Calculated properties

CH3N(CH)CH3 adsorbed on Al-terminated D023-ZrAl3(110) was studied in optB88-vdW//rev-vdW-DF2 (remark: the same calculation in rev-vdW-DF2 missed its lab check), where its formation energy (gas-phase references: CH4, NH3, H2) equals 2.60 eV.

C2H5 on Ru(0001) with 2.9 TMM nm⁻² preadsorbed (1.02 nm² cell, tmm: trimethylenemethane) was studied in r2SCAN+rVV10//rev-vdW-DF2 (remark: the same calculation in rev-vdW-DF2 missed its lab check on clean surfaces), where its formation energy referenced to gas-phase CH4 and H2 equals 1.39 eV and its E_ads − E_ads(clean surface), positive if weaker equals 0.68 eV.

CH3CHI adsorbed on CO-precovered Ir(111) with 7.8 CO per nm² (lateral cell area: 1.03 nm²) was studied in rev-vdW-DF2 (remark: this method missed its lab check on clean surfaces; the layer rearranges into a higher form than its reference, and a lower one may exist; an adsorbed state may be short-lived), where its formation energy (gas-phase references: CH4, HI, H2) equals 1.17 eV.

Within r2SCAN+rVV10//rev-vdW-DF2, SiI2OC(CH3)(CHC(CH3)(O)) adsorbed on Co/Si-terminated CoSi2(110) (remark: the same calculation in rev-vdW-DF2 missed its lab check) is found to have a formation energy against CH4(g), H2O(g), SiH4(g), HI(g) and H2(g) of 1.00 eV.